## 4H-silicon carbide, (C_Si + C_Si) complex, lowest-energy structure taken separately for each charge
r2SCAN results
remark: not checked against measurements
lowest eigenvalue of the elastic dipole tensor in charge state +1, with the Fermi level at the VBM (positive for lattice expansion): -30.0 eV
P_2 (principal elastic dipole components ordered P_1 ≤ P_2 ≤ P_3, positive = expansive), q = +1, E_F = E_VBM: -24.8 eV
P_max(q = +1, E_F = E_VBM), largest eigenvalue of the elastic dipole tensor (positive = expansion): -10.0 eV

## interstitial B at the metastable form of the coincidence interface of C54 TiSi2(001) with N-terminated TiN(111), area per solute 1.38 nm², commensurate at 7:19 surface cells, twist angle of 4.2°, in-plane strains of -3.1% and -3.6% in TiN, lattice axes labelled a < b < c
PBEsol results
remark: the same calculation in r2SCAN missed its lab check; an idealized interface, with no sites tried inside the TiN; the clean interface may be only metastable; the fracture surfaces are metastable; may depend strongly on the coverage; the conductor would break within itself first
effect of solute on work of separation, per solute atom, Rice-Wang (positive = cohesion-enhancing, negative = embrittling), TiN-side fracture surface carrying the solute: -2.90 eV